At the LDA level, a 2D sheet of 1T-SnS2 (layer count 1) shows an ionization energy of 6.9 eV. As measured, SnS2 (P-3m1) has an ionisation energy of 6.44 eV (single crystal, 300 K, slight surface contamination, possible band bending, XPS).
At the GGA-PBE level, an α-MgH2(001) slab (P42/mnm) (12.0 Å thick) shows an ionization energy of 5.4 eV.
At the PBE+D3(BJ) level, a sheet of Al2TeSe (R3m) (1 layer) (remark: doubtful) shows an ionization energy of 5.2 eV.
At the PBE+D3(BJ) level, a sheet of SnSSe (P2/m) (2 layers) shows an ionization energy of 6.1 eV.
According to PBEsol+D3, a 2D sheet of Bi1 Sb1 Se2 Te1 (C2/m) (2-layer-thick film) has an ionization energy of 5.1 eV.
At the PBE0@PBE level, an Al2 As3 Ga1(11-20) slab (P3m1) (4.0 Å thick) shows an ionization energy of 6.3 eV.
At the vdW-DF2 level, the (11-20) surface of MgSnSSe (R3m) (7.8 Å film) shows an ionization energy of 4.8 eV.
According to revPBE, a 2D sheet of Pt2 S1 Se4 Te1 Ti1 has an ionization energy of 4.7 eV.